According to LAK on r²SCAN geometries, an In atom (bonded to 6 O; 3.79 Å from the defect) at interstitial H (charge -1; as a hydroxyl; nearest metals In at 2.5 Å, Ga at 2.7 Å, In at 2.8 Å, In at 2.8 Å and Ga at 2.9 Å) in amorphous ternary oxide containing indium and gallium in a mole ratio of 2 to 1 (remark: such values missed their lab check, which had only other elements; a learned potential made the glass; it may ionize in a larger cell; metals trap two of the electrons, and in HSE06 such forms are almost never as stable as charge +1; includes a lasting rearrangement of the glass) has an indium-115 quadrupolar coupling C_Q of 168 MHz.
According to r2SCAN meta-GGA, an In atom (bonded to 6 O; 3.73 Å from the defect) at an O vacancy holding one H (charge -1; as H on metal; the missing O was bonded to 3 In and 1 Zn; nearest metals In at 1.9 Å, In at 2.1 Å, In at 2.6 Å, Zn at 2.7 Å and In at 2.9 Å) in amorphous ternary oxide containing indium and zinc in a mole ratio of 2 to 1 (remark: such values missed their lab check, which had only other elements; a learned potential made the glass; it may ionize in a larger cell; metals trap two of the electrons, and in HSE06 such forms are almost never as stable as charge +1) has an indium-115 quadrupolar coupling C_Q of -230 MHz and an EFG tensor asymmetry of 0.84.
At the r2SCAN meta-GGA level, an In atom (bonded to 6 O at 2.04 to 2.27 Å) in amorphous In-Zn oxide (In:Zn = 5:1) (defect-free, quenched sample 4) (remark: such values missed their lab check, which had only other elements; a learned potential made the glass; the sign means little, as η is near 1) shows an indium-115 quadrupolar coupling C_Q of -192 MHz and an EFG tensor asymmetry of 0.98.